Computed values

Formula  Case  Functional  Remark  Log10 of the Eyring rate per bond in s⁻¹ (80 °C, 1 mol/L of etchant)
H2O2-mediated oxidation of the silicon model compound Si(SiH3)3–H at the Si–H bond in aqueous solution  1 additional explicit water molecule(s), etchant 1 mol/L, stepwise oxidation  r2SCAN-D4/SMD//B3LYP-D4  this method missed its lab check; the change with temperature is unreliable  -8.9
the aqueous cleavage of the Ge-H bond of GeH2(GeH3)-H (a cluster model of germanium) by water (helped by NH3)  3 further explicit waters, etchant at 1 mol/L, direct path with no adduct  r2SCAN-D4/SMD//B3LYP-D4  this method missed its lab check; the change with temperature is unreliable; ωB97M-V's barriers for Ge and SiGe are far above those from measured etch rates  -7.9